{"formula": "ErNiBC", "sg": "P4/nmm, No. 129", "xc": "r²SCAN", "B0 [GPa]": 176}
{"formula": "AgTeSe₃", "sg": "C2/m, No. 12", "xc": "r²SCAN+rVV10", "B0 [GPa]": 26}
{"formula": "Ir₂CuAl₄", "sg": "R3̄m, No. 166", "xc": "r²SCAN", "B0 [GPa]": 174}
{"formula": "KLuW2O8", "sg": "C2/c", "xc": "r²SCAN", "B0 [GPa]": 105}
{"formula": "Y₆CuTe₅", "sg": "C2/m, No. 12", "xc": "r²SCAN+rVV10", "B0 [GPa]": 59}
{"formula": "Sc3TaPd12", "sg": "P4/mmm", "xc": "r²SCAN", "B0 [GPa]": 173}
{"formula": "CrFeCoGe", "sg": "Imm2, No. 44", "xc": "r²SCAN", "B0 [GPa]": 168}
{"formula": "GdNi₂O₄", "sg": "C2/c, No. 15", "xc": "r²SCAN+U", "B0 [GPa]": 165}
{"formula": "CaLa₃Rh₈", "sg": "R3m, No. 160", "xc": "r²SCAN", "B0 [GPa]": 142}
{"formula": "Ba₂Pt₆AlSi", "sg": "R3̄m, No. 166", "xc": "r²SCAN", "B0 [GPa]": 117}
{"formula": "CuP₄Se₃Cl", "sg": "P2₁/c, No. 14", "xc": "r²SCAN+rVV10", "B0 [GPa]": 16}
{"formula": "Ba3CaTi2O8", "sg": "P-3m1", "xc": "r²SCAN", "B0 [GPa]": 78}
{"formula": "Y₄RhAl", "sg": "F4̄3m, No. 216", "xc": "r²SCAN", "B0 [GPa]": 66}
{"formula": "antifluorite K₂Te", "xc": "r²SCAN+rVV10", "B0 [GPa]": 15}
{"formula": "Sc₃MnGa₃", "sg": "C2/m, No. 12", "xc": "r²SCAN", "B0 [GPa]": 83}
{"formula": "Cs2H6TeO6Cl2", "sg": "P21/c", "xc": "r²SCAN", "B0 [GPa]": 19}
{"formula": "Sr₂GeTe₂S₂", "sg": "P2₁/m, No. 11", "xc": "r²SCAN+rVV10", "B0 [GPa]": 36}
{"formula": "InGaMo₂O₈", "sg": "P3̄m1, No. 164", "xc": "r²SCAN+U", "B0 [GPa]": 45}
{"formula": "MnCr₂Te₆", "sg": "C2/m, No. 12", "xc": "r²SCAN+rVV10", "B0 [GPa]": 36}
{"formula": "Y₃MgIr₂PtZn₂", "sg": "Amm2, No. 38", "xc": "r²SCAN", "B0 [GPa]": 110}
{"formula": "Gd₄Ni₆Al₂₃", "sg": "C2/m, No. 12", "xc": "r²SCAN", "B0 [GPa]": 105}
{"formula": "LaMn2C2", "sg": "Fddd", "xc": "r²SCAN", "B0 [GPa]": 116}
{"formula": "Y₂Co₂Al", "sg": "C2/c, No. 15", "xc": "r²SCAN", "B0 [GPa]": 83}
{"formula": "TaRu2Zn", "sg": "P4/mmm", "xc": "r²SCAN", "B0 [GPa]": 240}